| compound | functional | remark | reaction energy at infinite separation of the adsorbed species [eV] |
|---|---|---|---|
| COOH* → CO* + OH* on Ru(0001) | RPBE//rev-vdW-DF2 | not checked against measurements | -0.79 |